Computed values

## boundary diffusion of O along the Σ5 (001) TGB in face-centered cubic Ir
RPBE results
remark: the same calculation in r2SCAN missed its lab check
E_segr vs the solute in its ground-state site in bulk Ir (<0 = bound): -1.32 eV